{"formula": "tetragonal Ga₂AlBSb₄", "sg": "#111", "xc": "DFT-HSE06", "calculated direct band gap [eV]": 0.878, "hole conductivity effective mass (directional harmonic mean) [mₑ]": 0.136}
{"formula": "trigonal La₃YO₆", "sg": "#156", "xc": "HSE06+BSE", "remark": "doubtful", "electron–hole binding energy of the lowest direct excitonic state [eV]": 0.588, "589 nm refractive index with excitonic contributions included": 2.165}
{"formula": "rhombohedral Ti₂WC₂", "sg": "#160", "xc": "DFT-r2SCAN", "density of states N(E) averaged over approximately EF ± 0.2 eV [states/eV per atom]": 0.245}
{"formula": "orthorhombic TiMoPtAl₅", "sg": "#25", "xc": "HISS", "calculated electronic band gap [eV]": 0.0}
{"formula": "orthorhombic Y₂Ga₃N₅", "sg": "#44", "xc": "DFT-HSE06", "electron band mass [mₑ]": 0.81}
{"formula": "In4Al2P3Sb3", "sg": "P3m1", "xc": "DFT-r2SCAN", "ΔHf [eV atom⁻¹]": -0.3}
{"formula": "rhombohedral LaCuO₃", "sg": "#167", "xc": "AM05", "density of states N(E) averaged over approximately EF ± 0.2 eV [states/eV per atom]": 0.274}
{"formula": "rhombohedral CoPt₃Al₄", "sg": "#146", "case": "at 4.5 GPa", "xc": "EAM (force field)", "lowest zone-centre optic mode frequency (negative when imaginary) [cm-1]": 57.42}
{"formula": "trigonal RbAlSbH", "sg": "#156", "xc": "r2SCAN+D3(BJ)-ATM", "V/N [Å³ per atom]": 26}
{"formula": "A15 wolfram", "xc": "GFN1-xTB (tight binding)", "remark": "without LO-TO splitting", "highest-frequency Γ mode without LO–TO splitting [cm-1]": 375}
{"formula": "orthorhombic PdNiAuIn", "sg": "#47", "xc": "DFT-r2SCAN", "V/N [Å³ per atom]": 16}
{"formula": "Ba3Ti2O7", "sg": "Fmm2", "case": "-2.25% uniaxial strain along [010], other dimensions held", "xc": "DFT-HSE06", "calculated direct band gap [eV]": 3.998}
{"formula": "triclinic SnGe₇Si₄", "sg": "#1", "case": "+1.6% (001) biaxial strain", "xc": "HISS+SOC", "V/N [Å³ per atom]": 23}
{"formula": "In3AlAs2P2", "sg": "Fmm2", "xc": "DFT-PBEsol", "ΔHf [eV atom⁻¹]": -0.3}
{"formula": "Mg2AgInS4", "sg": "Cm", "xc": "DFT-PBEsol", "V/N [Å³ per atom]": 23}
{"formula": "rhombohedral InGa₂B₂Bi₅", "sg": "#160", "xc": "DFT-PBEsol", "lowest zone-centre optic mode frequency (negative when imaginary) [cm-1]": 20.88}